DFT results

With r²SCAN+U, we obtain for monoclinic CoO₆PtY₂ (P2₁/c, No. 14) an average Y Bader charge of 2.25 e, an average Co Bader charge of 1.40 e, an average Pt Bader charge of 1.50 e and an average O Bader charge of -1.23 e.
Calculations on monoclinic Li₄Nb₃O₁₆Sb₂V₃ (Cm, No. 8) with r²SCAN+U yield an average Li Bader charge of 0.91 e, an average Nb Bader charge of 2.61 e, an average V Bader charge of 1.82 e, an average Sb Bader charge of 2.00 e and an average O Bader charge of -1.31 e.
With r2SCAN, we obtain for orthorhombic TaW (Cmmm, No. 65) an average Ta Bader charge of 0.47 e and an average W Bader charge of -0.47 e.
With r2SCAN, we obtain for orthorhombic Mg₂YZn₄ (Immm, No. 71) an average Y Bader charge of 1.60 e, an average Mg Bader charge of 1.46 e and an average Zn Bader charge of -1.13 e.
With r2SCAN, we obtain for Hf3V8Sn (P3m1) an average Hf Bader charge of 1.03 e, an average V Bader charge of -0.27 e and an average Sn Bader charge of -0.90 e.
With r2SCAN, we obtain for rhombohedral Ac₃Cs₄O₈Y (R3̄m, No. 166) an average Cs Bader charge of 0.79 e, an average Y Bader charge of 2.19 e, an average Ac Bader charge of 2.17 e and an average O Bader charge of -1.48 e.
With r2SCAN, we obtain for orthorhombic Ag₂AlSc₂ (Cmmm, No. 65) an average Sc Bader charge of 1.42 e, an average Ag Bader charge of -1.10 e and an average Al Bader charge of -0.65 e.
Calculations on monoclinic AlAu₆Pd₂ (C2/m, No. 12) with r2SCAN yield an average Pd Bader charge of -0.51 e, an average Au Bader charge of -0.17 e and an average Al Bader charge of 2.02 e.
Calculations on monoclinic Pd₂Pt₆V (C2/m, No. 12) with r2SCAN yield an average V Bader charge of 1.31 e, an average Pd Bader charge of -0.08 e and an average Pt Bader charge of -0.19 e.
Calculations on orthorhombic GaPtRhZn (Pmmm, No. 47) with r2SCAN yield an average Rh Bader charge of -0.47 e, an average Pt Bader charge of -0.88 e, an average Zn Bader charge of 0.61 e and an average Ga Bader charge of 0.74 e.
With r²SCAN+rVV10, we obtain for orthorhombic As₂Ba₈P₃ (Cmmm, No. 65) an average Ba Bader charge of 1.22 e, an average As Bader charge of -2.03 e and an average P Bader charge of -1.90 e.
With r²SCAN+rVV10, we obtain for monoclinic Ag₂BaI₆Rb₂ (C2/m, No. 12) an average Rb Bader charge of 0.85 e, an average Ag Bader charge of 0.33 e, an average Ba Bader charge of 1.50 e and an average I Bader charge of -0.64 e.
With r2SCAN, we obtain for IrPtZnGa (F-43m) an average Ir Bader charge of -0.79 e, an average Pt Bader charge of -0.78 e, an average Zn Bader charge of 0.68 e and an average Ga Bader charge of 0.89 e.
With r2SCAN, we obtain for tetragonal CoNb₄Ni (P4/mcc, No. 124) an average Nb Bader charge of 0.59 e, an average Co Bader charge of -1.20 e and an average Ni Bader charge of -1.16 e.
With r2SCAN, we obtain for Ti3Se (P42/n) an average Ti Bader charge of 0.60 e and an average Se Bader charge of -1.81 e.
Calculations on orthorhombic LiI·H₂O (Pmma, No. 51) with r²SCAN+rVV10 yield an average Li Bader charge of 0.91 e, an average O Bader charge of -1.30 e, an average H Bader charge of 0.60 e and an average I Bader charge of -0.80 e.
Calculations on orthorhombic Ga₂NiYb (Cmcm, No. 63) with r2SCAN yield an average Yb Bader charge of 1.37 e, an average Ni Bader charge of -0.81 e and an average Ga Bader charge of -0.28 e.
With r2SCAN, we obtain for hcp holmium an average Ho Bader charge of 0.01 e.
Calculations on monoclinic AgCaS₄Sn₂ (P2/m, No. 10) with r2SCAN yield an average Ag Bader charge of 0.48 e, an average Ca Bader charge of 1.50 e, an average Sn Bader charge of 1.19 e and an average S Bader charge of -1.09 e.
With r2SCAN, we obtain for Sr2Ir4ZnGe3 (P-4m2) an average Sr Bader charge of 1.41 e, an average Ir Bader charge of -1.02 e, an average Zn Bader charge of 0.39 e and an average Ge Bader charge of 0.30 e.
Calculations on triclinic Ir₃La₅MgO₁₆ (P1̄, No. 2) with r2SCAN yield an average La Bader charge of 2.20 e, an average Mg Bader charge of 1.76 e, an average Ir Bader charge of 1.95 e and an average O Bader charge of -1.16 e.
Calculations on orthorhombic CuFeIrS₄ (Imma, No. 74) with r2SCAN yield an average Cu Bader charge of 0.59 e, an average Fe Bader charge of 1.07 e, an average Ir Bader charge of 0.64 e and an average S Bader charge of -0.58 e.
Calculations on triclinic AuH₃Pd₆ (P1, No. 1) with r2SCAN yield an average Pd Bader charge of 0.07 e, an average Au Bader charge of -0.19 e and an average H Bader charge of -0.09 e.
Calculations on monoclinic Ir₂NTi₆ (C2/m, No. 12) with r2SCAN yield an average Ti Bader charge of 1.25 e, an average Ir Bader charge of -2.80 e and an average N Bader charge of -1.90 e.
Calculations on tetragonal LaMoO₄ (I4₁/a, No. 88) with r²SCAN+U yield an average La Bader charge of 2.25 e, an average Mo Bader charge of 2.54 e and an average O Bader charge of -1.20 e.
Calculations on trigonal LaPdRhSn (P3̄m1, No. 164) with r2SCAN yield an average La Bader charge of 1.54 e, an average Rh Bader charge of -0.91 e, an average Pd Bader charge of -0.79 e and an average Sn Bader charge of 0.16 e.
With r2SCAN, we obtain for FrLa3F10 (Fm-3m) an average Fr Bader charge of 0.95 e, an average La Bader charge of 2.38 e and an average F Bader charge of -0.81 e.
Calculations on Y2CrTcSi2C (Cm) with r2SCAN yield an average Y Bader charge of 1.71 e, an average Cr Bader charge of 0.61 e, an average Tc Bader charge of -0.40 e, an average Si Bader charge of -0.99 e and an average C Bader charge of -1.65 e.
Calculations on K2TiI4Cl2 (C2/m) with r²SCAN+rVV10 yield an average K Bader charge of 0.86 e, an average Ti Bader charge of 1.88 e, an average I Bader charge of -0.57 e and an average Cl Bader charge of -0.66 e.
Calculations on Mg2Ag5Sn2 (Amm2) with r2SCAN yield an average Mg Bader charge of 1.52 e, an average Ag Bader charge of -0.48 e and an average Sn Bader charge of -0.32 e.
With r2SCAN, we obtain for trigonal Ag₂F₆Pd (P3̄1m, No. 162) an average Ag Bader charge of 0.93 e, an average Pd Bader charge of 1.79 e and an average F Bader charge of -0.61 e.
With r2SCAN, we obtain for tetragonal FeMoPtRh (I4̄m2, No. 119) an average Mo Bader charge of 0.92 e, an average Fe Bader charge of 0.53 e, an average Rh Bader charge of -0.48 e and an average Pt Bader charge of -0.97 e.